Calculated properties

| formula | case | theory | remark | stable charge state at the VBM of amorphous HfO2 [e] | thermodynamically stable charge state for EF at the a-HfO2 CBM [e] |
|---|---|---|---|---|---|
| Hf on Al's site near the interface of amorphous HfO2 on amorphous Al2O3 | 0.4 Å into the amorphous Al2O3 from interface 1, at a site bonded to 5 O | r2SCAN | one site in one model; shallow levels aren't counted | 1 | -1 |
| N_O near the a-HfO2/a-SiO2 interface | site in the amorphous HfO2 film, 0.7 Å off interface 1, bonds to 1 hafnium and 1 silicon | HSE06 | one site in one model; shallow levels aren't counted | 2 | -1 |